{"compound": "VMoN2", "space_group": "P-3m1", "system": "neutral molybdenum on the vanadium site, calculated in a cell of 36 atoms", "method": "DFT (r2SCAN)", "density of states within about 0.4 eV of the Fermi energy [states/eV per atom]": 0.463}
{"compound": "Ti2TaVSi8", "space_group": "C222", "method": "SevenNet-l3i5 (machine-learned potential)", "formation energy per atom [eV per atom]": -0.53}
{"compound": "ZrTiSi2", "space_group": "Pmn2_1", "method": "PET-OMat-S (machine-learned potential)", "formation energy per atom [eV per atom]": -0.84}
{"compound": "CoNiGeSi(010) surface", "space_group": "Pmc2_1", "system": "film thickness 11.6 Å", "method": "DFT (r2SCAN)", "surface energy γ [J m-2]": 2.28}
{"compound": "MnFeNi2(110) surface", "space_group": "Pmmm", "system": "film thickness 6.3 Å", "method": "MEAM (force field)", "surface energy γ [J m-2]": 1.74}
{"compound": "Ti2CrCN2", "space_group": "P-3m1", "system": "sulfur substituting for carbon, on 1 of 4 sublattice sites", "method": "PET-OMat-S (machine-learned potential)", "substitution energy E_sub [eV]": 0.79}
{"compound": "hexagonal MoTe2", "method": "LDA (VWN)", "calculated energy band gap [eV]": 0.69, "measured": "band gap 1.0 eV (2H, indirect, bulk)"}
{"compound": "PdNi3(010) surface", "space_group": "P2_1/m", "system": "film thickness 3.6 Å", "method": "SevenNet-l3i5 (machine-learned potential)", "surface energy γ [J m-2]": 1.68}